First-principles data

When CaMgMo$_2$O$_8$ (P2, no. 3) is calculated with DD-RSH-CAM, the calculated energy band gap is 5.18 eV.
When the (100) surface of ScCo$_4$Sb$_2$ (P4$_2$/mnm, no. 136) (7.3-Å-thick slab) is calculated with HSEsol, the N(E) within ~0.2 eV of E$_F$ is 0.202 states/eV per atom, the spin polarization ratio near the Fermi energy is -1.32 % and the maximum spin magnetic moment on a single atom is 2.089 μ_B.
We ran PET-OMAD-S (machine-learned potential) on Au$_4$Cu$_2$Li$_3$ (C2/m, no. 12) and found that its bulk modulus B$_0$ is 98 GPa.
When Al_Tl in Li2AgTlCl6 (R3) (1 out of 4) is calculated with HSE, the cell parameter a is 6.541 Å, the c is 17.95 Å, the doped-site bond distance d$_{avg}$, averaged over the 6 nearest neighbours is 2.343 Å and the relative change in volume per atom is -2.026 %.
We ran DD-r2SCANH on substitutional Cd on the Hg site in cinnabar-type HgO (sublattice concentration 1/12) and found that its calculated largest gap near E$_F$ is 2.683 eV and its calculated ε(lowest unoccupied) − ε(highest occupied) is 2.683 eV. Experiment gives undoped HgO (Pnma) a band gap of 2.19 eV (photoconductivity).
When Ba$_2$CaPbSe$_4$ (P2/m, no. 10) is calculated with HSE, the volume is 32.0 Å3/atom.
We ran BEEF-vdW on a (101) film of Pt4Ag (about 10 Å thick ({531} on the underlying cubic axes), with Rh for the outermost Pt) (remark: doubtful) and found that its total magnetic moment per atom is 0.21 Bohr magnetons per atom.
We ran r²SCAN on Pb$_2$Ti$_4$O$_9$ClF (Cm, no. 8) and found that its mean interatomic distance between fluorine and its 4 nearest neighbouring atoms is 2.474 Å and its mean interatomic distance between chlorine and its 4 nearest neighbouring atoms is 2.876 Å.
When BeZn$_3$HgTe$_5$ (P1, no. 1) is calculated with r²SCAN, the calculated energy band gap is 1.63 eV.
When P substituting for C (site 1 of 3) in HfZrCN (P3m1) (16.7% P) is calculated with r²SCAN, the cell parameter a is 3.288 Å, the c is 16.32 Å, the doped-site bond distance d$_{avg}$, averaged over the 6 nearest neighbours is 2.604 Å and the relative change in volume per atom is 3.204 %.
When TiTaSn (I4/mmm, no. 139) is calculated with HSE, the N(E) within ~0.2 eV of E$_F$ is 0.423 states/eV per atom.
When MnCo$_3$ (R$\bar{3}$m, no. 166) is calculated with GGA-PBEsol (remark: doubtful), the N(E) within ~0.4 eV of E$_F$ is 1.433 states/eV per atom, the spin polarization ratio near the Fermi energy is 36.68 %, the modulus of rigidity (Hill average) is 142.9 GPa, the VRH-averaged elastic modulus E is 351.6 GPa, the C$_{11}$ is 431.1 GPa and the C$_{12}$ is 128.0 GPa.
We ran MACE-MPA-0 (machine-learned potential) on MnFePt$_6$Ni (Fmm2, no. 42) and found that its bulk modulus B$_0$ is 223 GPa.
When Ag substituting for K in KFeO2 (I-42d) (1 in 8) is calculated with OFR2, the total spin moment per cell is 0.000 μ_B and the maximum spin magnetic moment on a single atom is 3.551 μ_B.
When Au$_7$Ag$_2$In$_2$ (C2/m, no. 12) is calculated with r2SCAN+SOC, the N(E) within ~0.4 eV of E$_F$ is 0.286 states/eV per atom.
When the (10$\bar{1}$1) surface of AlB2-type TaB$_2$ (P6/mmm, no. 191) (12.4-Å-thick slab) is calculated with HSE, the calculated energy band gap is 0.00 eV. Measurements on bulk TaB2 (P6/mmm) find a band gap of 0 eV (metallic, no gap).
When Al$_2$In$_4$N$_4$SbP (Cm, no. 8) is calculated with MACE-MPA-0 (machine-learned potential), the modulus of rigidity (Hill average) is 31.46 GPa, the VRH-averaged elastic modulus E is 84.92 GPa, the highest zone-center phonon frequency of the computed cell is 649.8 cm⁻¹, the energy relative to the composition-weighted average of AlIn$_2$N$_2$P and AlIn$_2$N$_2$Sb in their Imm2 forms is 22.91 meV per atom, the polycrystalline Poisson's ratio ν (Hill average) is 0.349 and the longitudinal wave velocity of the polycrystalline aggregate is 4.945 km s⁻¹.
When In substituting for Pd (site 1 of 5) in NbMnPd14 (P4/mmm) (1 in 28) is calculated with GGA-PBEsol, the cell parameter a is 5.510 Å, the c is 7.763 Å, the doped-site bond distance d$_{avg}$, averaged over the 12 nearest neighbours is 2.790 Å and the relative change in volume per atom is 0.846 %.
We ran GGA-PBEsol on MgSbSe$_2$Br (C2/m, no. 12) and found that its bulk modulus B$_0$ is 32 GPa.
We ran LDA on a neutral Al-on-Ag antisite (next to 6 Ag, 1 Al and 7 Mg) in Mg5Ag6Al (C2/m) (24-atom cell, from the pure elements) (remark: doubtful: it includes the strain energy of another functional's geometry) and found that its ΔE$_f$ is 0.73 eV.
We ran LDA on RbInPo (Cmcm, no. 63) and found that its N(E) within ~0.2 eV of E$_F$ is 0.094 states/eV per atom.
We ran r²SCAN on the (100) surface of AuSnBi2 (Pmmn) (7.8 Å film) and found that its work function is 4.31 eV.
We ran SG4 on Sb substituting for Te (site 1 of 2) in Hf2Se3Te (P3m1) (1 in 8) and found that its N(E) within ~0.4 eV of E$_F$ is 0.198 states/eV per atom.
When the (100) surface of Al$_2$PAs (Pmn2$_1$, no. 31) (5.9-Å-thick slab) is calculated with GGA-PBEsol, the calculated min. direct gap is 1.268 eV.
When substitutional Ni on the vanadium site in VNbO$_4$ (C2/c, no. 15) (sublattice concentration 1/4) is calculated with AM05 (remark: doubtful: the moment doesn't fit the electron count, so bands are partly filled on this k-mesh), the calculated largest gap near E$_F$ is 0.282 eV and the calculated ε(lowest unoccupied) − ε(highest occupied) is 0.000 eV.
We ran HSE12s on substitutional Au on the Ru site (next to 3 Pt and 9 Ru) in Ru$_5$Pt (P$\bar{6}$2m, no. 189) (sublattice concentration 1/30) and found that its N(E) within ~0.4 eV of E$_F$ is 0.725 states/eV per atom.
We ran vdW-DF2 on the (010) surface of Mg2NiGa3 (Cmcm) (8.5 Å film) and found that its work function is 4.12 eV.
When the (110) surface of Pd$_2$AuSn$_4$ (C2/m, no. 12) (7.5-Å-thick slab) is calculated with SG4 (remark: doubtful), the N(E) within ~0.2 eV of E$_F$ is 0.504 states/eV per atom.
We ran HSE on a neutral Ca vacancy in CaMgSn$_6$ (P4/mmm, no. 123) (32-atom supercell, referenced to the pure elements) (remark: doubtful: it includes the strain energy of another functional's geometry) and found that its ΔE$_f$ is 1.80 eV.
When a neutral Ag vacancy in Co$_2$AuAgSn$_4$ (P2/m, no. 10) (32-atom simulation cell) is calculated with r2SCAN+rVV10, the N(E) within ~0.4 eV of E$_F$ is 0.627 states/eV per atom.
We ran optB88-vdW on a neutral Ca vacancy in Ca$_2$ZnSn (P4/mmm, no. 123) (32-atom simulation cell) and found that its N(E) within ~0.4 eV of E$_F$ is 0.399 states/eV per atom.
When neutral antisite In on the Sc sublattice (site 3 of 3) in Sc$_3$InGa$_2$N$_6$ (Amm2, no. 38) (24-atom simulation cell) is calculated with r²SCAN, the average outward displacement of the defect's nearest neighbors is 0.037 Å and the maximum host-atom displacement is 0.151 Å.